Ag2CuAl2 (space group #12) by PET-OMat-S (machine-learned potential) → lowest zone-centre optic mode frequency (negative when imaginary) 75.71 cm⁻¹
ordered In0.5Ga0.25Al0.25N (space group #8), (010) facet, 8.4 Å film by PBE → surface formation energy 1.42 J m-2
LuScTa2O8 (space group #5) by HSEsol → calculated maximum bandgap in the neighbourhood of the Fermi energy 5.403 eV, calculated energy of the lowest unoccupied state relative to the highest occupied state 5.403 eV
Ni3Te2 (space group #11), (010) facet, 7.6 Å film by LDA → near-Fermi-level density of states (DOS, window half-width ≈ 0.2 eV) 1.085 states/eV per atom
fluorite-type BaF2 by PBE → unit cell dimension a 6.269 Å, crystallographic density D_x 4.727 g/cm3, ⟨d_NN⟩ 2.715 Å, separation of the closest pair of atoms 2.715 Å; vs expt.: a = 6.2 Å (cF12), density 4.886 g/cm³ (fluorite, 298 K, X-ray density)
GeBiSbS4 (space group R3m), neutral Ge-on-Bi antisite, 28-atom cell, from the pure elements by PET-OMAD-S (machine-learned potential) (remark: doubtful: it includes the strain energy of another functional's geometry) → formation energy E_f 0.30 eV
Heusler Ni2MnSn, (110) facet, 8.4 Å film by CHGNet 0.3.0 (machine-learned potential) → surface formation energy 0.67 J m-2
tetragonal KHF2, (100) facet, 10.9 Å film by PET-OMAD-S (machine-learned potential) → surface formation energy 0.21 J m-2
Sc2Pb4NbBiO12 (space group #25) by r2SCAN → m_h* (harmonic average over directions) 0.721 m_0
ordered Sn1.75Ge0.25SiC (space group #8) by r2SCAN → near-Fermi-level density of states (DOS, window half-width ≈ 0.4 eV) 0.311 states/eV per atom, Ge2SiC–Sn2SiC mixing energy (Pmn21 endmembers as reference) 0.242 meV per atom
ordered Ba0.5Ca0.5SnO3 (space group #225) by PBE (remark: doubtful: the cell and its end members may not have kept one structure) → BaSnO3–CaSnO3 mixing energy (Pm-3m endmembers as reference) 9.127 meV per atom
GeSb2Se2Te2 (space group R3m), sheet, 1 layer by rev-vdW-DF2 (remark: doubtful) → E_vac − E_CBM 4.12 eV
Cu4Al3 (space group #12) by EAM (force field) → bulk modulus 148 GPa
ordered PdTe0.5Se1.5 (space group #4) by PBEsol → mean Se–neighbor distance (4 nearest neighbors) 2.586 Å, mean Te–neighbor distance (4 nearest neighbors) 2.656 Å
ZrV (space group #221) by PBE → cell volume per atom 18.7 Å³ per atom
Ru2Ir (space group #164), (0001) facet, 6.6 Å film by PW91 → workfunction 5.14 eV